Task: estimate the DFT-PBEsol result for Si_C (next to 2 Ta and 4 Ti) in TaTi4C5 (I4/m, #87) (1 out of 15).
Answer: density of states within about 0.4 eV of the Fermi energy 0.245 states/eV per atom

Q: What does r2SCAN+SOC give for neutral B_i in Al5Ge (Cmmm, #65) (36 atoms/cell)?
A: The density of states within about 0.4 eV of the Fermi energy is 0.362 states/eV per atom.

Task: estimate the rMS-RPBEl result for Pb_Ag in Ag2GaAl4 (R-3m, #166) (1 out of 8).
Answer: density of states within about 0.4 eV of the Fermi energy 0.320 states/eV per atom

Task: estimate the hybrid DFT (HSE06) result for Ti3Zn3N (Fd-3m).
Answer: density of states within about 0.4 eV of the Fermi energy 0.501 states/eV per atom

Task: estimate the DFT (LDA) result for Hg_In (2-fold site) in IrIn3 (P42/mnm, #136) (1 out of 24).
Answer: density of states within about 0.4 eV of the Fermi energy 0.341 states/eV per atom

Task: estimate the r2SCAN+SOC result for neutral Vac_Nb (site 2 of 2) in Nb4GaC2 (R-3m, #166) (28 atoms/cell).
Answer: density of states within about 0.4 eV of the Fermi energy 0.406 states/eV per atom

Q: What does r2SCAN+rVV10 give for TiVPt3Si5 (P3m1)?
A: The density of states within about 0.4 eV of the Fermi energy is 0.533 states/eV per atom.

Task: estimate the optB88-vdW result for neutral Rh_i in Zr6RhSb2 (P31m, #157) (27 atoms/cell).
Answer: density of states within about 0.4 eV of the Fermi energy 0.804 states/eV per atom

Q: What does r2SCAN+rVV10 give for Ti3Pt2Zn (Pmma)?
A: The density of states within about 0.4 eV of the Fermi energy is 0.633 states/eV per atom, the spin polarisation of the electronic states near the Fermi level is 11.91 % and the maximum local spin moment is 0.665 μ_B.

Q: What does r2SCAN+SOC give for neutral Pt_i in Ca4Pt3 (R-3m, #166) (28 atoms/cell)?
A: The density of states within about 0.4 eV of the Fermi energy is 0.324 states/eV per atom.

Q: What does DFT (r2SCAN) give for a neutral O vacancy in UO2 (Fm-3m) (24-atom cell) (remark: doubtful)?
A: The density of states within about 0.4 eV of the Fermi energy is 1.575 states/eV per atom and the spin polarisation of the electronic states near the Fermi level is 91.77 %.

Q: What does DFT (r2SCAN) give for Al_Ge (site 6 of 7) in ordered Sn0.5Ge0.4375Si0.0625 (P1, #1) (1 out of 14)?
A: The density of states within about 0.4 eV of the Fermi energy is 0.131 states/eV per atom.